DFT results

We ran r2SCAN+rVV10 on D03 triiron aluminide and found that its energy of cohesion is 4.77 eV per atom.
We ran DFT-r2SCAN on Cu1 Mg2 (space group Fddd) and found that its energy of cohesion is 2.54 eV per atom.
When YAl2 (yttrium dialuminide) (space group Fd-3m) is calculated with DFT-r2SCAN, the energy of cohesion is 4.35 eV per atom.
We ran r2SCAN+rVV10 on In1 K1 S2 (space group C2/c) and found that its energy of cohesion is 3.59 eV per atom.
We ran DFT-r2SCAN on BiTeCl (space group P63mc) and found that its energy of cohesion is 2.63 eV per atom.
When Ga1 Y1 (space group Cmcm) is calculated with DFT-r2SCAN, the energy of cohesion is 4.25 eV per atom.
We ran DFT-r2SCAN on monoclinic lead chromate and found that its energy of cohesion is 4.71 eV per atom. As measured, it has a cohesive energy of 2519.2 kJ/mol (298.15 K, atomisation enthalpy at 298 K).
When Ag1 Hf1 (space group P4/nmm) is calculated with DFT-r2SCAN, the energy of cohesion is 4.76 eV per atom.
We ran DFT-r2SCAN on cubic rubidium calcium fluoride and found that its energy of cohesion is 4.81 eV per atom.
We ran DFT-r2SCAN on GdB6 (gadolinium hexaboride) (space group Pm-3m) and found that its energy of cohesion is 6.36 eV per atom.
We ran DFT-r2SCAN on Na6 O1 S8 Si3 (space group P21/c) and found that its energy of cohesion is 3.98 eV per atom.
When rhombohedral cesium germanium iodide is calculated with DFT-r2SCAN, the energy of cohesion is 2.59 eV per atom.